Simulation summary

[r2SCAN meta-GGA] Ag4RhY5 (P4/mmm): bulk modulus K = 79 GPa
[r2SCAN+U] Cr4Cu3O12Sr (Im-3): bulk modulus K = 222 GPa